GaNiPdZr (F-43m)
functional: mBEEF
density of states N(E) averaged over approximately E_F ± 0.2 eV: 0.690 states/eV per atom
average Fermi velocity: 3.836 10⁵ m/s

TlCdCsCl6 (P312), (0001) biaxial strain, ε = +0.75%
functional: r2SCAN meta-GGA
cell volume per atom: 35.1 Å³ per atom

B4N3P (Cm)
functional: GFN1-xTB (tight binding)
theoretical lowest direct band-gap energy E_dir: 3.729 eV

RhTa5 (P4/mmm), (001) biaxial strain, ε = +2%
functional: HSE12
theoretical band gap: 0.00 eV

GaBiO3 (Cm)
functional: SevenNet-0+D3(BJ) (machine-learned potential)
remark: without LO-TO splitting
highest Γ-point phonon frequency: 624 cm-1

TiCu4Te3S (Cm)
functional: GGA-PBEsol
average electron effective mass: 0.72 m0

SnGeO4 (Pmmm)
functional: rigid-ion Morse (force field)
cell volume per atom: 10.7 Å³ per atom

Zn3LiTlO4 (Cm)
functional: r2SCAN meta-GGA
average electron effective mass: 0.59 m0

Ga2Al3N5 (I4/mmm), at 8 GPa
functional: LAK
cell volume per atom: 8.6 Å³ per atom

BaMg4Ge3 (P4/mmm)
functional: PET-OMAD-S (machine-learned potential)
cell volume per atom: 23.1 Å³ per atom

InFeMn2 (F-43m)
functional: HSE06 hybrid DFT
remark: not the ground state
magnetic moment per atom: 2.88 μ_B/atom

K2NiF4-type Ca2SiO4, +1.6% strain applied along the [110] axis
functional: HSE06 hybrid DFT
theoretical lowest direct band-gap energy E_dir: 6.953 eV